## rhombohedral Sb2Te3 in #166, Pb on the Sb site
HSE06 results
nearest-neighbour distance dNN of Pb (neighbour: Te), charge -1: 3.14 Å
magnitude of the Pb displacement from its lattice site for defect charge -1: 0.08 Å